According to PBE0-D3(BJ)//ωB97X-D3(BJ), the gas-phase reaction Ru(C2H5)Cp(CO)2 + Si(OH)(CH3)(OSiH3)2 → Ru(OSi(CH3)(OSiH3)2)Cp(CO)2 + C2H6 (second reactant: a molecular model of a silanol beside a methyl; surface modeled: a low-k organosilicate) (remark: not checked against measurements) has an enthalpy of activation at 298 K (singlet pathway, from separated reactants) of 218.6 kJ mol⁻¹.

According to r2SCAN, an O atom (bonded to 3 In and 1 Zn; 3.69 Å from the defect) at interstitial H (charge -1; as H on metal; nearest metals Zn at 1.6 Å, In at 2.0 Å, Zn at 3.2 Å, Zn at 3.3 Å and In at 3.7 Å) in underdense amorphous InGaZnO4 of density 5.53 g/cm³ (remark: not checked against measurements; a learned potential made the glass; usually not the lowest form at this charge; without the cell's charged background, about 0.2 eV higher per unit of positive charge; with the core hole its sign may differ) has an O 1s binding energy shift in the initial-state approximation, relative to the O mean in the pristine film of 0.20 eV and an O 1s BE shift (initial state only, same atom, defective minus pristine) of -0.07 eV.

At the r²SCAN-D4/SMD//B3LYP-D4 with no outer waters level, the aqueous-phase ligand exchange [Ag(H2O)5]⁺ + NO3⁻ → [Ag(NO3)(H2O)3] + 2 H2O (ligand, in any protonation state: nitrate) (remark: the same calculation in ωB97M-V/SMD missed its lab check; the method's mean absolute error on like measurements is 8.8 log units; a structure keeps a stray imaginary mode) shows a decadic logarithm of the complexation constant at 25 °C of 1.5.

At the r²SCAN+rVV10 level, an unsupported (112) nanosheet comprising 8 cationic layers of t-ZrO2 (P42/nmc) (indexed on a 3.6 × 3.6 × 5.2 Å cell, with 2 H2O taken up on each face per 37 Å² cell) (remark: not checked against measurements; it may have no barrier to the lower form; only metastable) shows a surface stress along the 5.08 Å cell edge (tensile positive) of -1.32 N/m, a surface stress f_⊥ (perpendicular to the 5.08 Å cell edge, positive for tension) of 2.08 N/m and an absolute value of the shear surface stress τ_xy with x parallel to the 5.08 Å lattice vector of 0.01 N/m.

At the r²SCAN+rVV10//rev-vdW-DF2 level, the reaction Ti(cyclo[CCHCHCHCH])(N(CH3)2)3* → Ti(N(CH3)2)3* + cyclo[CCHCHCHCH]* on N/Ti-terminated TiN(100) (remark: the same calculation in rev-vdW-DF2 missed its lab check; no saddle, and the path may rise further; the top lies below the separated reactants or products) shows an energy barrier of the proposed pathway from the adsorbed reactant of 0.81 eV.

According to transition-state theory on optB88-vdW//r²SCAN+rVV10, (benzene)(1,3-cyclohexadiene)ruthenium adsorbed on bare Ru(0001) (1.01 nm² cell) (remark: not checked against measurements; crowded by its periodic images; the adsorbed molecule has a nearly broken bond) has an Arrhenius activation energy of molecular desorption at 250 °C of 3.31 eV, a log10[k_des,mol (s⁻¹)] at 150 °C of -19.6, a log10[k_des,mol (s⁻¹)] at 250 °C of -12.0, a log10[k_des,mol (s⁻¹)] at 350 °C of -6.9 and a log10[k_des,mol (s⁻¹)] at 450 °C of -3.3.

At the harmonic transition-state theory on RPBE//rev-vdW-DF2 level, the dissociation of Al(N(CH3)2)3F* into Al(N(CH3)2)2F* and N(CH3)2* on Al/Rh-terminated RhAl(110) (remark: DFT didn't follow the whole path) shows a lg(k_fwd/s⁻¹) at 200 °C of 8.3, a lg(k_fwd/s⁻¹) at 300 °C of 9.0, a lg(k_fwd/s⁻¹) at 400 °C of 9.5 and a log10 of the reverse rate constant in s⁻¹ at 300 °C, per site at unit coverages of 0.8.

At the HSE06-D3(BJ)//r²SCAN+rVV10 level, the etch step (*O)SiF3 + HBr(g) → *OH + SiBrF3(g) (HBr breaking the last Si-O back bond; once the site has reacted with 2 HF) on hydroxylated α-cristobalite SiO2(101) (4.9 OH/nm², single silanols) (1.63 nm² cell) (remark: r2SCAN+rVV10 missed its lab check on barriers; a higher saddle may lie on the way; the saddle covers only a later part of the step; the saddle covers only part of the step) shows an energy barrier for the back reaction from the adsorbed product complex of 0.91 eV.

According to transition-state theory on r²SCAN+rVV10, the reaction N-H* + SiHCl3 → N-SiHCl2* + HCl on amorphous Si2N2O (1.7 NH2/nm², 3.4 OH/nm², 3.4 NH/nm²) (1.18 nm² cell, gas at 10 Pa) (remark: this method missed its lab check on sticking probabilities; includes a surface proton's move; its edge-sharing tetrahedra may be unusually reactive; one patch of a glass that a learned potential made; the product isn't quite the equation's; the slab has a lower form; with estimated vibrations) has a log10(r_net / s⁻¹) per site at 150 °C, competing reactions neglected of -1.3, a log10(r_net / s⁻¹) per site at 250 °C, competing reactions neglected of -1.2, a log10(r_net / s⁻¹) per site at 350 °C, competing reactions neglected of -1.1 and a log10(r_net / s⁻¹) per site at 450 °C, competing reactions neglected of -1.0.

According to B2GP-PLYP-D3(BJ)//ωB97X-D3(BJ), the gas-phase dissociative ionization e⁻ + RuCpMe(CO) → RuCpMe + CO⁺ + 2 e⁻ (remark: not checked against measurements) has a thermochemical threshold at 0 K of 16.14 eV.

At the PBE0-D3(BJ)//ωB97X-D3(BJ) level, the gas-phase dissociative ionization e⁻ + CF3CO → CF3C + O⁺ + 2 e⁻ (parent molecule: trifluoroacetyl radical) (remark: not checked against measurements) shows a thermochemical threshold at 0 K of 21.95 eV.

At the PBEsol at r²SCAN's lattice level, the C–H complex (C_{O}–H_{i}) in ferroelectric orthorhombic HfO2 (charge -3, at a 4-fold site of O, C1 symmetry) shows an average H–Hf bond length over 2 bonds to the defect H of 2.013 Å and an average C–Hf bond length over 4 bonds to the defect C of 2.105 Å.

At the HSE06 on r²SCAN+rVV10 geometries level, Cd-doped m-Hf0.5Zr0.5O2 (P21/c), 3.12 cat% Cd, with 1.56% compensating O vacancies (stress-free, one quasi-random Zr16Hf15CdO63 cell) (remark: not checked against measurements) shows an offset of the highest occupied level from that of the polar Pca2_1 phase, aligned at the anions of -0.08 eV and an anion-aligned conduction band edge, with the polar Pca21 phase's conduction band edge as zero of 0.32 eV.

At the r²SCAN+rVV10 on rescaled rev-vdW-DF2 geometries level, the N_Ni defect 5.0 Å beneath the Ni/Si-terminated (010) surface of NiSi (axes b < a < c, N relaxes off the site) (remark: the same calculation in rev-vdW-DF2 missed its lab check on pure metals) shows a ΔE for host + NH3(g) → host with N replacing one Ni + 3/2 H2(g) + Ni(s, ferromagnetic) of 2.93 eV.

At the ωB97M-V//ωB97X-D3(BJ) level, the gas-phase dissociative electron attachment e⁻ + GeMe3(OMe) → GeMe3 + OCH3⁻ (remark: not checked against measurements) shows a thermochemical threshold at 0 K of 2.51 eV.

At the vdW-DF2 level, HfCp(NMe2)3 adsorbed on bare Ti(0001) (coverage 0.84 per nm², intact) (remark: the same calculation in r2SCAN+rVV10 missed its lab check; at best metastable, as a reacted form is lower in r2SCAN+rVV10) shows an electronic adsorption energy ΔE_ads, exothermic negative of -1.52 eV.